Simulation summary

Crystal  System  Functional  Remark  Result
amorphous In-Ga-Zn oxide (In:Ga:Zn = 1:1:2)  Zn atom (bonded to 4 O at 1.92 to 2.01 Å), defect-free, quenched sample 2  r2SCAN with semicore states  such values missed their lab check; a learned potential made the glass  quadrupole coupling C_Q of ⁶⁷Zn 21.6 MHz
amorphous indium zinc oxide with an atomic In:Zn ratio of 1:3  Zn atom (bonded to 4 O at 1.85 to 2.06 Å), quenched structure 4, no defects  r²SCAN  such values missed their lab check; a learned potential made the glass  quadrupole coupling C_Q of ⁶⁷Zn -31.5 MHz; field-gradient asymmetry η 0.28
amorphous gallium zinc oxide with an atomic Ga:Zn ratio of 1:5  Zn atom (bonded to 4 O; 3.97 Å from the defect) at an O vacancy holding one H (charge +1; as H on metal; the missing O was bonded to 1 Ga and 3 Zn; nearest metals Zn at 1.5 Å, Zn at 2.1 Å, Zn at 2.1 Å, Ga at 2.4 Å and Zn at 3.4 Å)  r²SCAN  such values missed their lab check; a learned potential made the glass  quadrupole coupling C_Q of ⁶⁷Zn 11.1 MHz; field-gradient asymmetry η 0.75
reduced-density amorphous InGaZnO4 (ρ = 4.75 g cm⁻³)  Zn atom (bonded to 4 O; 3.60 Å from the defect) at an O vacancy holding one H (charge +1; as H on metal; the missing O was bonded to 1 In, 1 Ga and 1 Zn; nearest metals In at 2.0 Å, Zn at 2.0 Å, Ga at 3.4 Å, In at 3.6 Å and Zn at 4.1 Å)  r²SCAN  such values missed their lab check; a learned potential made the glass  quadrupole coupling C_Q of ⁶⁷Zn 17.5 MHz; field-gradient asymmetry η 0.56